Simulation summary

Calculations on a Ga atom (bonded to 4 O; 3.93 Å from the defect) at an O vacancy holding one H (charge +1; as H on metal; the missing O was bonded to 2 Ga and 1 Zn; nearest metals Ga at 1.7 Å, Zn at 1.9 Å, Ga at 2.1 Å, Ga at 2.9 Å and In at 3.5 Å) in amorphous In-Ga-Zn oxide (In:Ga:Zn = 1:3:2) with LAK on r²SCAN geometries (remark: such values missed their lab check; a learned potential made the glass) yield a nuclear quadrupole coupling constant C_Q of ⁷¹Ga of -17.3 MHz.